Simulation summary

scalar-relativistic r2SCAN run on isolated neutral Cd–W diatomic system, lowest electronic state found finished: ΔE from the lowest to the next-lowest electronic configuration found at R = 0.9 Å = 0.36 eV, ΔE from the lowest to the next-lowest electronic configuration found at R = 1 Å = 0.13 eV, ΔE from the lowest to the next-lowest electronic configuration found at R = 1.1 Å = 0.15 eV, ΔE from the lowest to the next-lowest electronic configuration found at R = 1.2 Å = 0.51 eV, ΔE from the lowest to the next-lowest electronic configuration found at R = 1.3 Å = 0.95 eV, ΔE from the lowest to the next-lowest electronic configuration found at R = 1.4 Å = 0.42 eV
scalar-relativistic r2SCAN run on an isolated pair of neutral Nb and Pd atoms, lowest electronic state found finished: ΔE from the lowest to the next-lowest electronic configuration found at R = 0.3 Å = 0.62 eV, ΔE from the lowest to the next-lowest electronic configuration found at R = 0.4 Å = 0.12 eV, ΔE from the lowest to the next-lowest electronic configuration found at R = 0.45 Å = 0.33 eV, ΔE from the lowest to the next-lowest electronic configuration found at R = 0.6 Å = 0.37 eV, ΔE from the lowest to the next-lowest electronic configuration found at R = 0.7 Å = 0.39 eV, ΔE from the lowest to the next-lowest electronic configuration found at R = 0.8 Å = 0.56 eV